First-principles data

| Crystal | Symmetry | Case | experimental value | Theory | Remark | Result |
|---|---|---|---|---|---|---|
| Zr2Ag3 intermetallic | P4/nmm | under biaxial strain of +2% in the (100) plane, other dimensions fixed | - | r2SCAN | without LO-TO splitting | highest-frequency Γ mode without LO–TO splitting 204 cm-1 |
| V7Mo | I4/mmm | - | - | PBEsol | - | lowest q = 0 optical phonon frequency ν_opt (minus sign if imaginary) 148.4 cm-1 |
| AISe | R-3m | [1-100] axis strained uniaxially by +1.5% | unstrained AgInSe2 (chalcopyrite, I-42d): band gap 1.24 eV (direct) | r2SCAN+rVV10 | - | calculated band gap 0.00 eV |
| Cu2Ga2STe3 | C2 | -1% (001) biaxial strain | - | r2SCAN | - | volume per atom 24.6 Å3/atom |
| InGeSbSe4 | R3m | - | - | LDA | - | calculated band gap 0.00 eV |
| vanadium iron fluoride VFeF6 | R-3 | +2% (0001) biaxial strain | - | HSE12 | doubtful: the cell's symmetry or starting geometry may have kept it from a lower structure | energy difference ΔE with respect to the unstrained lattice 5.467 meV per atom; average in-plane stress (σ_xx + σ_yy)/2 (tensile > 0) -1.346 GPa |
| sodium lead tin chloride Na2PbSnCl6 | R3 | - | - | PET-OMAD-S (machine-learned potential) | - | elastic modulus C44 7.54 GPa; isotropic Poisson ratio (VRH) 0.404; v_L (polycrystal) 2.694 km s⁻¹; v_t (polycrystal) 1.081 km s⁻¹; Debye temperature (elastic) 119.9 K |
| B4P3Sb | P3m1 | [1-100] axis strained uniaxially by +1% | - | HSE12s | - | calculated E_g (direct) 1.772 eV; energy difference ΔE with respect to the unstrained lattice 1.434 meV per atom; longitudinal stress in uniaxial tension (+) or compression (−) 3.512 GPa |